First-principles data

adsorbed CH₃O on Rh(211) (cyclopentadienyl precoverage 1.7 nm⁻²), 1.78 nm² of surface per periodic cell | RPBE//rev-vdW-DF2 (remark: the same calculation in rev-vdW-DF2 missed its lab check on clean surfaces; the search may have missed a lower arrangement of the layer; the clean surface's cell may differ in width) | adsorption energy penalty vs. the clean surface (positive = weaker binding) 0.11 eV
tetragonal rutile tin(IV) oxide, Ca_Sn, total magnetic moment 1 μB for q = -1 and 0 μB for q = -2 | HSE06 | trap level E_t − E_v (-/2-) 1.16 eV | trap depth E_c − E_t (-/2-) 1.70 eV
Mo(110) (clean surface), Ru atom (bonded to 6 C, and to 4 Mo of the surface) of intact adsorbed RuCp2, areal coverage of 0.89 per square nanometer | r2SCAN on r2SCAN+rVV10 geometries (remark: partly dissociated, with a bond stretched by over 18%) | ground-state Bader charge of Ru -0.07 e | QTAIM charge of Ru in the presence of the core hole, including the hole's charge -0.29 e | Bader electrons gained by the adsorbate upon core-hole creation (overestimates the charge transfer) 1.08
1-dimethylamino-2-propoxide (dmap*) + H₂O₂* → 1-dimethylamino-2-propanol (Hdmap*) + OOH* on Ni(111), Hdmap: 1-dimethylamino-2-propanol, dmap: 1-dimethylamino-2-propoxide | RPBE//rev-vdW-DF2 (remark: close to its periodic image, so may depend on the cell's size; no saddle was found on the path; a reactant or product has no intact minimum; further bonds break past the saddle) | activation energy along the proposed path, from separately adsorbed reactants 0.39 eV
adsorbed atomic Cl on Si-terminated Mo₃Si(110) precovered with 5.9 × 10¹⁴ O atoms/cm², 1.35 nm² of surface per periodic cell | RPBE//rev-vdW-DF2 (remark: the same calculation in rev-vdW-DF2 missed its lab check on clean surfaces) | binding energy to the surface (negative if bound) -2.94 eV | adsorption energy penalty vs. the clean surface (positive = weaker binding) -0.07 eV
F-terminated bixbyite In₂O₃(111) (3.4 F nm⁻²), ligand transfer F* + GaCl3 → Cl* + GaFCl2, which hands Cl to a top In atom (originally bonded to 3 O and 3 F), simulation cell with a 1.78 nm² cross-section parallel to the surface | transition-state theory on RPBE//r2SCAN+rVV10 (remark: r2SCAN+rVV10 missed its lab check on barriers; a higher saddle may lie on the way; the reagent may bind far more strongly at the surface's O) | lg(k/s⁻¹) at 150 °C, reactant already adsorbed -6.4 | lg(k/s⁻¹) at 250 °C, reactant already adsorbed -2.9 | lg(k/s⁻¹) at 350 °C, reactant already adsorbed -0.5
α-cristobalite SiO2(101) with 4.9 single silanols per nm², reaction O-W(NtBu)2(NMe2)* + O3 → O-W(NtBu)2(NMeCH2-OOOH)* (oxidant's insertion; following O-H* + W(NtBu)2(NMe2)2 → O-W(NtBu)2(NMe2)* + HNMe2; the grafted W is bonded to one O of the surface), 1.63 nm² cell | RPBE//r2SCAN+rVV10 (remark: not checked against measurements; a higher saddle may lie on the way; a lower path may exist; an electron probably moves on adsorption; one determinant describes ozone poorly; the surface has already gained unpaired spins) | energy barrier measured from the adsorbed state -0.31 eV | overall reaction barrier, maximum energy rise from any state to a subsequent state 0.47 eV
As vacancy near the interface of pseudomorphic Al₀.₂₅Ga₀.₇₅As on GaAs(001), at a depth of 5.0 Å in the Al₀.₂₅Ga₀.₇₅As from interface 1, with 1 Al + 3 Ga as nearest neighbors | HSE06 (remark: one site in one model; a metastable level; the defect moves or rebonds away from this site; includes a wider rearrangement of the stack; not converged with the cell's size; this method missed its lab check; includes rebonding) | trap energy E_T − E_v in GaAs band-edge reference, vertical transition -2 → -3 1.46 eV | relaxation energy after the vertical transition from charge -2 to -3 0.50 eV | trap energy E_T − E_v in GaAs band-edge reference, vertical transition -3 → -2 0.59 eV | relaxation energy after the vertical transition from charge -3 to -2 0.37 eV | mass-weighted structural difference between the equilibrium geometries in charge states -2 and -3 40.9 amu^½ Å
La dopant at the coincident-lattice interphase boundary between Cu(111) and body-centred cubic Ta(110), substitutional solute, most open Cu site, 0.78 nm² of interface per solute atom, 14:10 commensurate surface cells, in-plane rotation 10.2°, tantalum strained 3.1% and -2.7% | r2SCAN (remark: not checked against measurements; an idealized interface, with no sites tried inside the Ta) | energy change on moving the solute from a substitutional site in bulk Cu to the segregation site -0.17 eV
amorphous InGaZnO₄ quenched at 3 K/ps, O atom (bonded to 2 In and 1 Zn; 1.54 Å from the defect) at interstitial H (charge +1; as a hydroxyl; nearest metals Ga at 2.2 Å, Zn at 2.4 Å, Zn at 2.4 Å, Zn at 2.5 Å and In at 2.7 Å) | LAK on r2SCAN geometries (remark: such values missed their lab check; a learned potential made the glass) | oxygen-17 quadrupolar coupling C_Q 3.81 MHz
Zn/Ti co-substituted wurtzite GaN with cation-site fractions of 8.33% Zn and 8.33% Ti, ε = -2% (biaxial), (0001) film, Ga₄₀Zn₄Ti₄N₄₈ SQS supercell, collective wurtzite-to-wurtzite inversion via the layered-hexagonal geometry | LDA (remark: not checked against measurements) | polarization switching barrier 577.3 meV per formula unit | relative energy of the reversed state (initial state = 0, dopants not redistributed) 2.0 meV per formula unit | ferroelectric polarization P_s along c, half of the total reversal 2P_s 143.2 μC cm⁻²
the gas-phase ion-pair formation e⁻ + SeMe(OtBu) → SeMe⁻ + OtBu⁺ (rearranged) + e⁻ | CCSD(T)//ωB97X-D3(BJ) (remark: not checked against measurements) | minimum energy thermochemically required for the reaction at 0 K 6.59 eV